At the GGA-PBEsol level, the (11-20) surface of titanium molybdenum aluminum carbide (TiMoAlC) (P-3m1) (4.5 Å film) shows a work function of 3.87 eV.